DFT results

At the r2SCAN+rVV10//rev-vdW-DF2 level, scission of surface-bound CCHCCHCHCC into surface-bound CHCCHCHCC and a carbon adatom on Ru(101̄1) (remark: not checked against measurements) shows a reaction energy (each species adsorbed separately) of -0.74 eV.